DFT results

| Formula | Case | Method | Remark | low-frequency dielectric constant for E ⊥ c, clamped cell | ε$_{33}$^S (static) |
|---|---|---|---|---|---|
| wurtzite ZnO with Mg on 16.7% of the cation sites | (0001) film at -3% biaxial strain, one quasi-random Zn40Mg8O48 cell | r2SCAN | not checked against measurements | 7.65 | 8.28 |
| wurtzite Ga$_{0.75}$Sc$_{0.25}$N alloyed with In at 12.5% of the cation sites | zero pressure, one Ga$_{30}$Sc$_{12}$In$_6$N$_{48}$ SQS | LDA | not checked against measurements | 10.92 | 13.11 |
| wurtzite-structure GaN containing 16.7 at.% calcium and 16.7 at.% germanium relative to total cations | zero pressure, one Ga$_{32}$Ca$_8$Ge$_8$N$_{48}$ SQS | r2SCAN | not checked against measurements | 10.79 | 11.82 |
| wurtzite AlN alloyed with In at 41.7% of the cation sites | zero pressure, one Al$_{28}$In$_{20}$N$_{48}$ SQS | r2SCAN+rVV10 | - | 9.45 | 10.76 |
| wurtzite-type ZnO containing La at 8.33% of cation sites and charge-balancing cation vacancies at 4.17% of cation sites | zero pressure, one Zn$_{42}$La$_4$O$_{48}$ SQS | r2SCAN | not checked against measurements | 12.21 | 11.10 |
| wurtzite GaN alloyed with Lu at 16.7% of the cation sites | (0001) layer biaxially strained by 0%, one Ga$_{40}$Lu$_8$N$_{48}$ quasirandom cell, no configurational averaging | r2SCAN | not checked against measurements | 10.13 | 11.76 |
| wurtzite GaN with Li on 12.5% of the cation sites and Ti on 25% of the cation sites | stress-free, one quasi-random Ga30Ti12Li6N48 cell | r2SCAN | not checked against measurements | 11.51 | 16.76 |
| wurtzite AlN alloyed with In at 33.3% of the cation sites | (0001) layer biaxially strained by -3%, one Al$_{32}$In$_{16}$N$_{48}$ quasirandom cell, no configurational averaging | LDA | not checked against measurements | 8.95 | 10.20 |